rev-vdW-DF2 gives Mo₃SnS₂Se₆ (P6̄m2) a formation energy per atom of -0.5 eV/atom.

WC predicts that intermetallic Fe₂Co₇Ni₃ (Cm) has a net magnetic moment μ of 1.5 Bohr magnetons per atom.

GGA-PBEsol predicts that NiGeO₂ (P1) (at a pressure of 6 GPa) (remark: doubtful: the gap is so narrow that the bands may be crossed or inverted) has a calculated minimum direct energy gap of 0.030 eV.

GGA-PBEsol predicts that γ′-Co₃Ti (+2.4% axial strain in the [111] direction) has a mean Fermi speed of 2.393 10⁵ m/s, a max. atomic spin moment m_s of 1.124 μB, a strain energy E_s of 6.399 meV/atom and a uniaxial tensile stress (negative in compression) of 7.736 GPa.

r²SCAN gives intermetallic Ir₅GaAl₄ (P4/mmm) a calculated band gap of 0.0 eV.

HSE06 predicts that AgAuGa2S8 (P-1) has a near-Fermi-level density of states (DOS, window half-width ≈ 0.4 eV) of 0.252 states/eV per atom.

GGA-PBEsol predicts that Ni₄Sn₃Sb (nickel tin antimonide) (Pmm2) has a V/N of 17 A^3/atom.

GGA-PBEsol predicts that MgPb₃Se₄ (magnesium lead selenide) (P4̄3m) (remark: doubtful) has a static k value of 11.

GGA-PBEsol predicts that Al₂Cu₂GeO₆ (C2/m) has a density of 4.808 g/cc, a mean distance to the closest neighbouring atom of 1.854 Å, an a-axis length of 4.946 Å, a lattice parameter b of 8.614 Å, a unit-cell parameter c of 5.875 Å and a β (conventional cell) of 105.2 °.

HSE06 gives SrCaSn₄O₁₀ (strontium calcium tin oxide) (P1) a V/N of 13 A^3/atom.

LDA predicts that Hf₂Zr₂O (hafnium zirconium oxide) (P4/mmm) has an incompressibility of 155 GPa.

r²SCAN gives AlIn₆As₆P (R3m) a density of 5.208 g/cc, a mean distance to the closest neighbouring atom of 2.578 Å, an a-axis length of 4.255 Å, a unit-cell parameter c of 72.99 Å and a ⟨d⟩ from the P site to its 4 NNs of 2.532 Å.